{"formula": "Co", "sg": "P6_3/mmc", "case": "step along [-12-10] (that of faces tilted towards (0001)) on the (10-11) surface, (10-12) vicinal slab, no reconstruction, step height 1 layer, terrace width 5.5 Å, short first interlayer spacing on the terrace, lowest-energy step-edge termination (PBEsol), minimum coordination number 7 at Co", "xc": "LDA on rescaled PBEsol geometries", "remark": "such dipoles came out smaller than the few measured ones", "step dipole moment per repeat unit (positive when it reduces the work function) [D]": 0.130}
{"formula": "W", "sg": "Im-3m", "case": "step along [-111] on the (211) surface, no reconstruction, monolayer-high, from the (312) vicinal surface with 6.7 Å wide terraces", "xc": "RPBE on rescaled PBEsol geometries", "remark": "such dipoles came out smaller than the few measured ones", "step dipole moment per repeat unit (positive when it reduces the work function) [D]": -0.049}